Computed values

When Mg1 O6 Ra1 Sr1 W1 (space group F-43m) is calculated with HSE, the computed min. direct gap is 4.39 eV, the bandgap calculated with spin–orbit coupling (SOC) is 4.33 eV and the computed smallest same-k valence-to-conduction gap with SOC is 4.38 eV.

When Au7 Ca1 (space group Fm-3m) is calculated with r²SCAN, the unscreened intraband plasma energy is 6.65 eV, the plasmonic FOM (−Re ε/Im ε) at 633 nm is 1.3, the percentage of solar radiation absorbed by an opaque slab is 26 %, the daylight transmittance of a 10 nm film is 39 % and the absorptive part ε_2 of the interband dielectric function averaged from 800 to 2500 nm is 36.

We ran r²SCAN on Ir1 Mn1 V2 (space group F-43m) and found that its lightness (L*) is 83, its CIELAB a* is -1, its b* (CIELAB color) is 1 and its C* value in CIELAB color space is 2.

We ran r²SCAN on ScCoSn4 (space group I4/mcm) and found that its net magnetic moment μ is 0.00 Bohr magnetons per atom.

We ran r²SCAN on KMgH2F (space group P4/mmm) and found that its formation energy relative to the convex hull is 19 meV/atom, its cohesive energy is 3.04 eV/atom and its density ρ is 2.21 g cm⁻³.

When Ga5 Ru6 Zn1 (space group Cmmm) is calculated with r²SCAN, the per-atom electron population of the occupied Ru(4d) states is 7.5, the mean energy of the filled ruthenium 4d states measured from the Fermi level is -2.07 eV, the per-atom electron population of the occupied Zn(3d) states is 9.9, the mean energy of the filled zinc 3d states measured from the Fermi level is -7.06 eV, the per-atom electron population of the occupied Ga(4s) states is 1.0 and the mean energy of the filled gallium 4s states measured from the Fermi level is -7.43 eV.

When B1 S3 Te4 Y8 (space group R-3m) is calculated with r²SCAN+rVV10, the size of the S NMR quadrupolar coupling C_Q is 1.16 MHz and the highest ν_NQR(S) is 0.644 MHz.

We ran r²SCAN on Fe1 Pt5 Rh4 (space group Pmmm) and found that its mean net atomic charge of Fe from Bader analysis is 0.86 e, its mean net atomic charge of Rh from Bader analysis is 0.17 e and its mean net atomic charge of Pt from Bader analysis is -0.31 e.

When Ca2LaRhO6 (space group P21/c) is calculated with r²SCAN, the shear modulus is 49.2 GPa, the Young's modulus of elasticity is 130 GPa, the Poisson's coefficient ν is 0.32, the density ρ is 5.11 g cm⁻³, the bulk modulus B is 123 GPa and the universal anisotropy factor A_U is 0.53.

When As1 Ni5 Zn2 (space group I4/mmm) is calculated with r²SCAN (remark: metallic, and in good metals electrons carry most of the heat), the ratio of bulk modulus to shear modulus is 2.84, the P-wave velocity V_P is 5.46 km/s, the transverse acoustic velocity is 2.67 km/s, the average sound speed v_avg is 3.00 km/s, the θ_Debye is 397 K and the κ_L,min is 1.2 W/(m·K).

When Bi4 Ca2 Mg1 Zn1 (space group I-4m2) is calculated with r²SCAN+rVV10, the N_3d(E_F) of Ca in states/(eV·Ca atom) is 0.21, the N_3d(E_F) of Zn in states/(eV·Zn atom) is 0.001, the N_6s(E_F) of Bi in states/(eV·Bi atom) is 0.011 and the N_6p(E_F) of Bi in states/(eV·Bi atom) is 0.25.

When CaScPt (space group P4/nmm) is calculated with r²SCAN, the per-atom electron population of the occupied Sc(3d) states is 1.9, the mean energy of the filled scandium 3d states measured from the Fermi level is -2.46 eV, the per-atom electron population of the occupied Pt(5d) states is 9.2 and the mean energy of the filled platinum 5d states measured from the Fermi level is -3.69 eV.

When AgAu2Zn6 (space group C2/m) is calculated with r²SCAN, the real relative permittivity (n² − k²) at 633 nm is -20 and the imaginary part of the dielectric constant at a wavelength of 633 nm is 14.

We ran r²SCAN on Zr3Ga7 (space group C2/m) and found that its unscreened intraband plasma energy is 4.22 eV, its lowest unscreened intraband plasma energy over electric-field directions is 3.94 eV, its lowest bulk plasmon energy is 15.23 eV, its percentage of solar radiation absorbed by an opaque slab is 41 %, its daylight transmittance of a 10 nm film is 17 % and its hyperbolic spectral bandwidth Δ(ħω) is 0.00 eV.

When C14H16ClNO2 (space group P2_1) is calculated with r²SCAN+rVV10, the EFG V_zz (N) is -8.19 ×10²¹ V/m², the nitrogen electric field gradient (EFG) asymmetry parameter is 0.05, the size of the N NMR quadrupolar coupling C_Q is 4.05 MHz, the highest ν_NQR(N) is 3.08 MHz, the EFG V_zz (Cl) is 34.3 ×10²¹ V/m² and the chlorine electric field gradient (EFG) asymmetry parameter is 0.14.

We ran r²SCAN+rVV10 on C10H20O3S2 (space group P-1) and found that its m_e* (DOS) is 8.2 m_0, its effective density of states in the conduction band at room temperature is 5.9e+20 per cm³, its energy separation to the next conduction band is 0.20 eV, its valence-band hole effective mass is 4.3 m_0, its m_h* (DOS) is 5.1 m_0 and its hole effective density of states (Nv) at room temperature is 2.9e+20 per cm³.

When Co1 Ga2 Mn1 Pt2 Ti2 (space group P-4m2) is calculated with r²SCAN, the N_3d(E_F) of Ti in states/(eV·Ti atom) is 1.03, the N_3d(E_F) of Mn in states/(eV·Mn atom) is 1.52, the N_3d(E_F) of Co in states/(eV·Co atom) is 0.16, the N_5d(E_F) of Pt in states/(eV·Pt atom) is 0.34, the N_4s(E_F) of Ga in states/(eV·Ga atom) is 0.028 and the N_4p(E_F) of Ga in states/(eV·Ga atom) is 0.20.

When C8H6N4O8 (space group P21/c) is calculated with r²SCAN+rVV10, the average atomic basin volume of carbon from Bader analysis is 9.1 Å^3, the average atomic basin volume of hydrogen from Bader analysis is 5.8 Å^3, the average atomic basin volume of oxygen from Bader analysis is 14.9 Å^3 and the average atomic basin volume of nitrogen from Bader analysis is 9.9 Å^3.

When La6 Rh3 Te1 (space group P2_1/m) is calculated with r²SCAN, the D(E_F) with spin-orbit interaction is 0.68 per eV per atom.

We ran r²SCAN on Cr3 Ta4 (space group P6/mmm) and found that its Im ε_inter at ħω = 3 eV is 21 and its Im ε_inter at ħω = 5 eV is 9.2.

We ran r²SCAN on C2 Rh1 Ti3 (space group P6_3/mmc) and found that its per-atom electron population of the occupied Ti(3d) states is 2.8, its mean energy of the filled titanium 3d states measured from the Fermi level is -2.97 eV, its per-atom electron population of the occupied Rh(4d) states is 8.4, its mean energy of the filled rhodium 4d states measured from the Fermi level is -2.77 eV, its per-atom electron population of the occupied C(2p) states is 3.4 and its mean energy of the filled carbon 2p states measured from the Fermi level is -3.49 eV.

We ran r²SCAN+rVV10 on B1 Cs3 S3 (space group P2_1/c) and found that its EFG V_zz (B) is 2.29 ×10²¹ V/m², its boron electric field gradient (EFG) asymmetry parameter is 0.06, its size of the B NMR quadrupolar coupling C_Q is 2.25 MHz and its highest ν_NQR(B) is 1.13 MHz.

When Ca2YTaO6 (space group P21/c) is calculated with r²SCAN, the 44 component of the elastic stiffness tensor in Voigt notation is 84.5 GPa, the 55 component of the elastic stiffness tensor in Voigt notation is 72.9 GPa, the 66 component of the elastic stiffness tensor in Voigt notation is 91.1 GPa, the 15 component of the elastic stiffness tensor in Voigt notation is 0.3 GPa, the 25 component of the elastic stiffness tensor in Voigt notation is 13.9 GPa and the 35 component of the elastic stiffness tensor in Voigt notation is -17.0 GPa.

When Au4 Ga2 In2 Sr3 (space group P-3m1) is calculated with r²SCAN, the computed band gap is 0.00 eV.